| Compound | Symmetry | System | Method | Result | expt. |
|---|---|---|---|---|---|
| BaLa5Sb3 | I4/mmm, #139 | - | PBE | mass per unit volume 6.38 g/cm^3; energy above the lowest-energy combination of other phases 18 meV per atom; cohesive energy per atom 4.35 eV atom⁻¹; density of states at the Fermi level 1.33 per eV per atom | - |
| Sr2CoFeO6 | I4/mmm, #139 | - | r²SCAN+U | mass per unit volume 5.62 g/cm^3; energy above the lowest-energy combination of other phases 32 meV per atom; density of states at the Fermi level 0.12 per eV per atom | - |
| enargite-type Cu3PS4 | - | - | r²SCAN | mass per unit volume 4.24 g/cm^3; energy above the lowest-energy combination of other phases -65 meV per atom; cohesive energy per atom 3.73 eV atom⁻¹ | - |
| SrZnF4 | I4_1/a, #88 | - | r²SCAN | mass per unit volume 4.41 g/cm^3; energy above the lowest-energy combination of other phases 17 meV per atom; cohesive energy per atom 4.53 eV atom⁻¹ | - |
| BaPtAl | P213 | - | r²SCAN | mass per unit volume 7.29 g/cm^3; energy above the lowest-energy combination of other phases -38 meV per atom; cohesive energy per atom 4.69 eV atom⁻¹; density of states at the Fermi level 0.61 per eV per atom | - |
| Sc3Mn3SiAs2 | P-62m, #189 | - | r²SCAN | mass per unit volume 5.36 g/cm^3; energy above the lowest-energy combination of other phases 15 meV per atom; cohesive energy per atom 4.49 eV atom⁻¹; density of states at the Fermi level 0.44 per eV per atom | - |
| CdZnSe2 | P-4m2, #115 | - | r²SCAN+rVV10 | mass per unit volume 5.88 g/cm^3; energy above the lowest-energy combination of other phases 233 meV per atom; cohesive energy per atom 2.65 eV atom⁻¹ | - |
| Nb2CCl2 | R-3m | - | optB86b-vdW | mass per unit volume 5.60 g/cm^3; energy above the lowest-energy combination of other phases 90 meV per atom; density of states at the Fermi level 0.43 per eV per atom | - |
| Pr2Sm2O4Se3 | Amm2 | - | HSE06 | mass per unit volume 6.72 g/cm^3; energy above the lowest-energy combination of other phases 7 meV per atom | - |
| Sc2(HPO3)3 | P6_3/m, #176 | - | r²SCAN | mass per unit volume 2.34 g/cm^3; energy above the lowest-energy combination of other phases 8 meV per atom; cohesive energy per atom 5.41 eV atom⁻¹ | - |
| Ti5Sn3 | P6_3/mcm, #193 | - | r²SCAN | mass per unit volume 6.51 g/cm^3; energy above the lowest-energy combination of other phases 0 meV per atom; cohesive energy per atom 4.54 eV atom⁻¹; density of states at the Fermi level 0.67 per eV per atom | - |
| Os2BeSi | Fm-3m, #225 | - | r²SCAN | mass per unit volume 14.74 g/cm^3; energy above the lowest-energy combination of other phases 86 meV per atom; cohesive energy per atom 6.48 eV atom⁻¹; density of states at the Fermi level 0.50 per eV per atom | - |
| Be9Te6Se2Br2 | P222, #16 | - | r²SCAN+rVV10 | mass per unit volume 4.69 g/cm^3; energy above the lowest-energy combination of other phases 29 meV per atom; cohesive energy per atom 3.71 eV atom⁻¹ | - |
| RbLuO2 | R-3m, #166 | - | r²SCAN | mass per unit volume 7.47 g/cm^3; energy above the lowest-energy combination of other phases -98 meV per atom; cohesive energy per atom 5.64 eV atom⁻¹ | density = 7.6 g/cm³ |
| NaPaO3 | R-3 | - | r²SCAN+rVV10 | mass per unit volume 6.55 g/cm^3; energy above the lowest-energy combination of other phases 102 meV per atom; cohesive energy per atom 6.56 eV atom⁻¹ | - |
| L10 VRh | - | - | r²SCAN | mass per unit volume 9.53 g/cm^3; energy above the lowest-energy combination of other phases 43 meV per atom; cohesive energy per atom 5.46 eV atom⁻¹; density of states at the Fermi level 1.04 per eV per atom | - |
| CsCu4Se3 | P4/mmm, #123 | - | PBE | mass per unit volume 5.96 g/cm^3; energy above the lowest-energy combination of other phases 19 meV per atom; cohesive energy per atom 3.20 eV atom⁻¹; density of states at the Fermi level 0.48 per eV per atom | - |
| Ti3Cu2Ge3 | P6_3/mcm, #193 | - | r²SCAN | mass per unit volume 6.72 g/cm^3; energy above the lowest-energy combination of other phases 198 meV per atom; cohesive energy per atom 4.51 eV atom⁻¹; density of states at the Fermi level 0.34 per eV per atom | - |
| Cu2SiTe3 | Cc | - | r²SCAN | mass per unit volume 5.73 g/cm^3; energy above the lowest-energy combination of other phases 19 meV per atom; cohesive energy per atom 3.32 eV atom⁻¹ | Cu2SiTe3 (cubic): density = 5.47 g/cm³ (possibly tetragonal) |
| CsCaAl6Ge2 | P4/mmm, #123 | - | PBE | mass per unit volume 3.25 g/cm^3; energy above the lowest-energy combination of other phases 21 meV per atom; cohesive energy per atom 3.25 eV atom⁻¹; density of states at the Fermi level 0.21 per eV per atom | - |
| PbCdF4 | P2/c, #13 | - | r²SCAN | mass per unit volume 6.90 g/cm^3; energy above the lowest-energy combination of other phases 19 meV per atom; cohesive energy per atom 3.74 eV atom⁻¹ | - |
| ScGa3P4 | I-42m, #121 | - | r²SCAN+rVV10 | mass per unit volume 3.63 g/cm^3; energy above the lowest-energy combination of other phases 221 meV per atom; cohesive energy per atom 4.03 eV atom⁻¹ | - |
| Ca3Mg2Sb2Te2 | R-3m | - | r²SCAN | mass per unit volume 4.06 g/cm^3; energy above the lowest-energy combination of other phases 4 meV per atom; cohesive energy per atom 3.49 eV atom⁻¹ | - |
| NiGe | P6/mmm, #191 | spin-restricted | r²SCAN | mass per unit volume 7.90 g/cm^3; cohesive energy per atom 4.48 eV atom⁻¹; density of states at the Fermi level 0.346 per eV per atom | - |